When a neutral Pt$_\text{Si}$ center in CaPt$_{4}$Si$_{2}$ in P4$_{2}$/mnm, #136 (28-atom host supercell) is calculated with OFR2, the density of states within about 0.4 eV of the Fermi energy is 0.424 states/eV per atom.
When a TiNi$_{3}$Zn$_{2}$(10-10) slab in P-3m1, #164 (slab thickness = 7.1 Å) is calculated with r2SCAN+rVV10, the work function φ is 4.1 eV.